Computed values

rhodium silicide (Rh3Si4) [Pnma, orthorhombic]; DFT (r2SCAN); shear modulus G 100 GPa; E 257 GPa
W31Ag [Fm-3m], dilute Ag solute; DFT (r2SCAN); dopant heat of solution ΔH_sol 2.67 eV; dopant ΔH_sol at saturation 2.67 eV; change in supercell volume induced by a single dopant atom 1.0 Å3; binding energy E_bind between a dopant atom and a vacancy 0.63 eV
MgAg2Au intermetallic [I4/mmm, tetragonal], (001)-oriented surface; DFT (r2SCAN); surface energy γ 1.00 J/m^2
VFe15P64 [C2]; DFT (r2SCAN); mean atomic volume 14.2 Å³ per atom